Simulation summary

We ran mBJ on GdS2 (gadolinium disulfide) in P2_1/c, no. 14 and found that its calculated difference between the lowest direct gap and the fundamental band gap in mBJ is 0.06 eV.
We ran mBJ on scandium indium selenide (ScInSe2) in R-3m, no. 166 and found that its calculated difference between the lowest direct gap and the fundamental band gap in mBJ is 0.51 eV.
When barium silver telluride (BaAg4Te3) in Cmcm, no. 63 is calculated with mBJ, the calculated difference between the lowest direct gap and the fundamental band gap in mBJ is 0.00 eV.
When stannite-type Cu2SiTe4Zn is calculated with mBJ, the calculated difference between the lowest direct gap and the fundamental band gap in mBJ is 0.13 eV.
We ran mBJ on barium lutetium bismuth oxide (Ba2LuBiO6) in R-3, no. 148 and found that its calculated difference between the lowest direct gap and the fundamental band gap in mBJ is 0.28 eV.